{"formula": "MgO", "sg": "Fm-3m", "case": "F on O's site next to a vacancy of Mg, charge -1, atom: O with 5 Mg at 1.98 to 2.05 Å, 2.2 Å from the defect", "xc": "r2SCAN ΔSCF", "remark": "such values missed their lab check", "ΔBE(O 1s) vs. defect-free bulk [eV]": -1.16, "initial-state O 1s binding-energy shift with respect to the pristine crystal [eV]": -1.24, "final-state contribution to the O 1s core-level shift relative to the perfect crystal [eV]": 0.08}
{"formula": "low-density a-InGaZnO₄ model with ρ = 5.24 g·cm⁻³", "case": "O atom (neighbours In at 2.13 Å (which has 5 O), In at 2.15 Å (6 O), In at 2.16 Å (6 O)), defect-free, quenched sample 2", "xc": "r2SCAN ΔSCF", "remark": "not checked against measurements; a learned potential made the glass", "XPS chemical shift ΔEb of the O 1s level relative to its mean in the defect-free film [eV]": -0.62}
{"formula": "nitrided Si(001)/SiO₂ stack", "case": "O atom (bonded to 2 Si at 1.62 to 1.63 Å with an angle of 129°; 3.4 Å from the defect's centre; 2.0 Å into the amorphous SiO2 from the interface) at a Si dangling bond (backed by three Si) with added F (charge 0; 0.6 Å into the Si from the interface) in a stack", "xc": "HSE06 ΔSCF", "remark": "atoms' shifts narrowly missed their lab check; one small model of the interface", "O 1s XPS peak shift toward higher binding energy from the average position inside the amorphous SiO₂ before the defect is introduced [eV]": -0.27}
{"formula": "ordered Hf₀.₅Zr₀.₅O₂", "sg": "Pc", "case": "substitutional F impurity at the O site, polar orthorhombic phase, Hf and Zr in alternate (001) planes, charge -1, on the O site with 2 Zr at 2.03 to 2.16 Å and 1 Hf at 2.13 Å, atom: O with 2 Zr at 2.08 to 2.21 Å, 2 Hf at 2.10 to 2.61 Å, 1 F at 2.44 Å and 2 O at 2.49 to 2.57 Å, 2.4 Å from the defect", "xc": "HSE06 ΔSCF on r2SCAN geometries", "remark": "such values missed their lab check", "oxygen 1s core-electron binding energy minus its value at the same site in the defect-free lattice [eV]": -0.23, "O 1s XPS chemical shift vs. the mean of all oxygen sites in the defect-free crystal [eV]": -0.46}
{"formula": "amorphous In-Zn oxide (In:Zn = 1:1)", "case": "O atom (neighbours Zn at 1.93 Å (which has 4 O), Zn at 1.99 Å (4 O), In at 2.10 Å (6 O), In at 2.24 Å (6 O)), defect-free, quenched sample 4", "xc": "HSE06 ΔSCF on r2SCAN geometries", "remark": "not checked against measurements; a learned potential made the glass", "XPS chemical shift ΔEb of the O 1s level relative to its mean in the defect-free film [eV]": 0.49}
{"formula": "β-Si₃N₄(0001) surface with 6.0 NH₂ and 6.0 NH groups per nm²", "case": "O atom (in C8H11O2Si; bonded to C and Si; one of 2 alike) of the adsorbed product of the step N-H* + SiPh(OMe)3 → N-SiPh(OMe)2* + MeOH, coverage 0.67 per nm²", "xc": "HSE06 ΔSCF on r2SCAN+rVV10 geometries", "remark": "not checked against measurements; the product may have lower forms", "core-level O 1s binding-energy shift (relative to O bonded to C and Si in gaseous SiPh(OMe)3) [eV]": -1.37}
{"formula": "amorphous multicomponent oxide with In, Ga and Zn cations in a mole ratio of 2:1:2", "case": "O atom (of a hydroxyl; neighbours Zn at 2.11 Å (which has 4 O), In at 2.28 Å (5 O), In at 2.46 Å (5 O); H at 0.985 Å; 0.99 Å from the defect) at an O vacancy holding two H (charge +2; as one H on metal and a hydroxyl; the missing O was bonded to 1 In, 1 Ga and 2 Zn; nearest metals Zn at 1.8 Å, Zn at 2.0 Å, Ga at 2.2 Å, In at 2.9 Å and Zn at 3.3 Å)", "xc": "r2SCAN ΔSCF", "remark": "a learned potential made the glass; without the cell's charged background, about 0.2 eV higher per unit of positive charge", "XPS chemical shift ΔEb of the O 1s level relative to its mean in the defect-free film [eV]": 1.19}
{"formula": "amorphous HfO₂/amorphous Al₂O₃ heterostructure", "case": "O atom (bonded to 1 Al at 1.83 Å and 2 Hf at 2.06 to 2.12 Å; 1.6 Å from the defect's centre; 1.3 Å into the amorphous HfO2 from the interface) at an O vacancy (charge +2; 1.7 Å into the amorphous HfO2 from the interface) in a stack", "xc": "r2SCAN ΔSCF on HSE06 geometries", "remark": "atoms' shifts narrowly missed their lab check; one small model of the interface; includes a wider rearrangement of the stack", "O 1s binding energy shift with respect to the same atom without the defect [eV]": 0.34}
{"formula": "monoclinic zirconia", "case": "substitutional As impurity at the Zr site, charge +1, atom: O with 1 As at 1.87 Å and 2 Zr at 2.11 Å, 1.9 Å from the defect", "xc": "r2SCAN ΔSCF", "remark": "such values missed their lab check", "oxygen 1s core-electron binding energy minus its value at the same site in the defect-free lattice [eV]": 0.85, "O 1s XPS chemical shift vs. the mean of all oxygen sites in the defect-free crystal [eV]": 0.63, "initial-state contribution to the O 1s core-level shift relative to the same site in the perfect crystal [eV]": 0.81, "screening contribution to the O 1s binding-energy shift with respect to the corresponding site in the pristine crystal [eV]": 0.04}
{"formula": "pristine NiAl(110)", "case": "O atom (bonded to C, and to Al of the surface) of intact adsorbed CF3COOH, coverage 1.08 per nm²", "xc": "r2SCAN ΔSCF on r2SCAN+rVV10 geometries", "remark": "not checked against measurements", "O 1s BE shift (after adding the work function of the surface without adsorbates, reference: O attached to C in CF₃COOH vapor) [eV]": -3.84, "O 1s binding-energy shift excluding final-state relaxation, relative to O bound to C in gaseous CF₃COOH and aligned to the vacuum level by adding the adsorbate-free work function [eV]": -0.45, "final-state component ΔE_final of the O 1s shift from O bonded to C in CF₃COOH gas, after addition of the work function of the surface without adsorbate [eV]": -3.39}
{"formula": "hydroxylated hexagonal La2O3(0001), with 10.0 OH per nm²", "case": "surface O atom (bonded to H and 2 La, and to Hf of the adsorbate; level with the adsorbate-free surface's top heavy atom) beside the adsorbed product of the step O-H* + O-Hf(NMe2)3* → (O)2Hf(NMe2)2* + HNMe2 (earlier: Hf(NMe2)4 binds at O-H and loses NMe2 as HNMe2), coverage 0.83 per nm²", "xc": "HSE06 ΔSCF on r2SCAN+rVV10 geometries", "remark": "its lab check passed, but had no case like this; one of several forms of this termination; the surface is metastable, as it has a lower form; the substrate's O line converged slowly; the product may have lower forms; a little less sure, as it converged slowly", "O 1s binding energy shift relative to the substrate peak [eV]": 2.85}
{"formula": "H-terminated Si₀.₅Ge₀.₅(100)-(2×1) (one H per dimer atom)", "case": "O atom (in C5H3F6O2; bonded to C, and to Si of the surface; accepting an H bond from O) of reacted hexafluoroacetylacetone (enol) (turned into C5H3F6O2 (with H from the slab, on Si)), coverage 0.82 per nm²", "xc": "r2SCAN ΔSCF on r2SCAN+rVV10 geometries", "remark": "not checked against measurements; one random arrangement of the alloy; other products may be lower", "core-level O 1s binding-energy shift (relative to O bonded to C in gaseous Hhfac) [eV]": -1.88, "initial-state part of the O 1s shift (relative to O bonded to C in gaseous Hhfac) [eV]": -0.25, "final-state (screening) part of the O 1s shift (relative to O bonded to C in gaseous Hhfac) [eV]": -1.63}
{"formula": "non-crystalline SiO₂ carrying 4.1 OH per nm² of surface", "case": "O atom (in C8H20HfO4; bonded to C and Hf, and to Si of the surface) of reacted Hf(OEt)4 (split into C6H15HfO3 (on O) and C2H5O (on Si)), coverage 0.34 per nm²", "xc": "r2SCAN ΔSCF on r2SCAN+rVV10 geometries", "remark": "not checked against measurements; one small patch, and a learned potential made the glass; the surface is metastable, as it has a lower form; other products may be lower", "core-level O 1s binding-energy shift (relative to O bonded to C and Hf in gaseous Hf(OEt)4) [eV]": 1.76, "initial-state part of the O 1s shift (relative to O bonded to C and Hf in gaseous Hf(OEt)4) [eV]": 2.03, "final-state (screening) part of the O 1s shift (relative to O bonded to C and Hf in gaseous Hf(OEt)4) [eV]": -0.27}
{"formula": "amorphous Ga-Zn oxide (Ga:Zn = 2:1)", "case": "O atom (of those within 4 Å) whose 1s level changes most at an O vacancy (charge +2)", "xc": "r2SCAN ΔSCF", "remark": "not checked against measurements; a learned potential made the glass; without the cell's charged background, about 0.2 eV higher per unit of positive charge; some sites include a lasting rearrangement of the glass", "O 1s BE shift vs. the defect-free film's O mean (average of 6 sites) [eV]": 0.33, "O 1s chemical shift with respect to the average O 1s binding energy in the defect-free film, lowest of 6 sites [eV]": 0.01, "O 1s BE shift vs. the defect-free film's O mean (highest of 6 sites) [eV]": 1.05}
{"formula": "HfO2/nitrided SiO2 on Si(001)", "case": "O atom (bonded to 2 Si at 1.62 Å with an angle of 127°; 2.7 Å into the amorphous SiO2 from the SiO2/HfO2 interface nearest the channel's lower face) in a stack", "xc": "PBEsol ΔSCF on HSE06 geometries", "remark": "atoms' shifts narrowly missed their lab check; one small model of the interface", "O 1s binding energy minus its mean inside the amorphous SiO₂ on the top side of the channel [eV]": 0.59, "initial-state part of ΔEB(O 1s) w.r.t. the mean EB of interior sites in the amorphous SiO₂ atop the channel [eV]": 0.43, "O 1s BE shift due to final-state effects, relative to the average line inside the amorphous SiO₂ layer on the upper side of the channel [eV]": 0.16}
{"formula": "HfO₂/InAs(001) stack (In-terminated substrate)", "case": "O atom (bonded to 3 Hf at 1.94 to 2.09 Å; 5.5 Å into the amorphous HfO2 from the interface) in a stack", "xc": "r2SCAN ΔSCF on HSE06 geometries", "remark": "atoms' shifts narrowly missed their lab check; one small model of the interface", "O 1s core-electron binding energy shift (ΔCEBE), with the a-HfO₂ interior average set to zero [eV]": -0.11}
{"formula": "Mo(110)-(2×1) with 0.5 ML of O in threefold hollow sites", "case": "O atom (in C5MoO5; bonded to C; 3.6 Å above the adsorbate-free surface's top heavy atom; one of 2 alike) of reacted Mo(CO)6 (split into C5MoO5 (on Mo and O) and CO (on Mo)), coverage 0.89 per nm²", "xc": "RPBE ΔSCF on r2SCAN+rVV10 geometries", "remark": "not checked against measurements; other products may be lower", "O 1s XPS chemical shift (work function of the adsorbate-free surface added) from O bound to C in gas-phase molybdenum hexacarbonyl [eV]": -2.02}
{"formula": "amorphous Al2O3 on ZnO(11-20)", "case": "O atom (bonded to 3 Al at 1.79 to 2.09 Å and 1 Zn at 2.10 Å; 0.7 Å into the amorphous Al2O3 from the interface) in a stack", "xc": "HSE06 ΔSCF", "remark": "atoms' shifts narrowly missed their lab check; one small model of the interface; includes this model's interface dipole", "O 1s chemical shift from the average binding energy in the bulk-like region of the ZnO [eV]": 0.88}
{"formula": "In-Ga-O in the amorphous phase (In:Ga at. ratio 1:2)", "case": "O atom (of a hydroxyl; neighbours Ga at 2.09 Å (which has 5 O), In at 2.22 Å (6 O), Ga at 2.30 Å (5 O); H at 0.978 Å; 0.98 Å from the defect) at interstitial H (charge -1; as a hydroxyl; nearest metals Ga at 2.5 Å, In at 2.6 Å, Ga at 2.6 Å, In at 2.8 Å and Ga at 2.9 Å)", "xc": "r2SCAN ΔSCF", "remark": "a learned potential made the glass; metals trap two of the electrons, and in HSE06 such forms are almost never as stable as charge +1; includes a lasting rearrangement of the glass; without the cell's charged background, about 0.2 eV higher per unit of positive charge", "XPS chemical shift ΔEb of the O 1s level relative to its mean in the defect-free film [eV]": 0.82}
{"formula": "HfO₂ (amorphous) on WSe₂ (monolayer)", "case": "O atom (bonded to 2 Hf at 1.94 to 1.98 Å with an angle of 109°; 3.0 Å from the defect's centre; 1.2 Å into the amorphous HfO2 from the interface) at an O dangling bond (backed by one Hf) with F in place of the O (charge 0; 1.3 Å into the amorphous HfO2 from the interface) in a stack", "xc": "r2SCAN ΔSCF on HSE06+D3(BJ) geometries", "remark": "atoms' shifts narrowly missed their lab check; one small model of the interface", "O 1s binding energy shift with respect to the same atom without the defect [eV]": -0.18}
{"formula": "amorphous Al₂O₃/amorphous InGaZnO₄ heterostructure", "case": "O atom (bonded to 1 Si at 1.63 Å, 1 Al at 2.03 Å and 1 Ga at 2.03 Å; bonded to the added Si; 0.9 Å into the amorphous InGaZnO4 from the interface) at Si on Ga's site with added H (charge +2; 2.2 Å into the amorphous InGaZnO4 from the interface) in a stack", "xc": "r2SCAN ΔSCF on HSE06 geometries", "remark": "atoms' shifts narrowly missed their lab check; one small model of the interface; includes a wider rearrangement of the stack", "O 1s XPS peak shift toward higher binding energy from the average position inside the amorphous InGaZnO₄ before the defect is introduced [eV]": 1.39}
{"formula": "amorphous multicomponent oxide with In, Ga and Zn cations in a mole ratio of 1:1:4", "case": "O atom (of a hydroxyl; neighbours Ga at 1.90 Å (which has 4 O), Zn at 2.04 Å (4 O); H at 0.981 Å; 0.98 Å from the defect) at interstitial H (charge +1; as a hydroxyl; nearest metals Ga at 2.4 Å, Zn at 2.6 Å, In at 2.6 Å, Ga at 3.1 Å and Ga at 3.5 Å)", "xc": "HSE06 ΔSCF on r2SCAN geometries", "remark": "a learned potential made the glass; without the cell's charged background, about 0.2 eV higher per unit of positive charge", "XPS chemical shift ΔEb of the O 1s level relative to its mean in the defect-free film [eV]": 2.00}
{"formula": "bare Cu(111)", "case": "O atom (in O2; bonded to O, and to 2 Cu of the surface) of reacted O3 (split into O2 (on Cu) and O (on Cu)), coverage 1.14 per nm²", "xc": "PBEsol ΔSCF on r2SCAN+rVV10 geometries", "remark": "not checked against measurements; other products may be lower", "core-level O 1s binding-energy shift (relative to O bonded to 2 O in gaseous O3, after adding the adsorbate-free surface's work function) [eV]": -11.62}
{"formula": "Ir(111) (clean surface)", "case": "O atom (bonded to O, and to Ir of the surface; one of 2 alike) of intact adsorbed O3, coverage 0.98 per nm²", "xc": "RPBE ΔSCF on r2SCAN+rVV10 geometries", "remark": "not checked against measurements; at best metastable, as a reacted form is lower", "O 1s binding energy plus the adsorbate-free surface's work function, minus the same level's binding energy for O bonded to O in gas-phase O₃ [eV]": -5.62}